At the r2SCAN level, NH<sub>4</sub>At (Imm2, orthorhombic) (ε<sub>biax</sub> = +1% in the (001) plane) shows an a-axis length of 5.444 angstrom, a unit cell dimension b of 7.501 angstrom, a density of 3.619 g cm⁻³, an average nearest-neighbour interatomic distance of 1.298 angstrom, a shortest At nearest-neighbour distance of 2.650 angstrom and a longest center-to-vertex distance in the At coordination polyhedron of 2.946 angstrom. According to HSE06, Pb<sub>4</sub>CdS<sub>3</sub>Se<sub>2</sub> (I4mm, tetragonal) has an a-axis length of 4.235 angstrom, a lattice constant c of 29.74 angstrom, a density of 7.443 g cm⁻³, an average nearest-neighbour interatomic distance of 2.807 angstrom, a shortest Se nearest-neighbour distance of 2.791 angstrom and a longest center-to-vertex distance in the Se coordination polyhedron of 3.308 angstrom. According to r2SCAN, In2AlP2As (P3m1) (-1.5% biaxial strain in the (0001) plane) has an a-axis length of 4.060 angstrom, a lattice constant c of 10.17 angstrom, a density of 4.500 g cm⁻³, an average nearest-neighbour interatomic distance of 2.457 angstrom, a shortest In nearest-neighbour distance of 2.519 angstrom and a longest center-to-vertex distance in the In coordination polyhedron of 2.640 angstrom. At the r2SCAN level, B20 PtAl shows an a-axis length of 4.878 angstrom, a density of 12.71 g cm⁻³, an average nearest-neighbour interatomic distance of 2.603 angstrom, a shortest Pt nearest-neighbour distance of 2.603 angstrom and a longest center-to-vertex distance in the Pt coordination polyhedron of 2.625 angstrom. When it is measured, a = 4.866 Å (FeSi type) and the density is 12.8 g/cm³ (X-ray).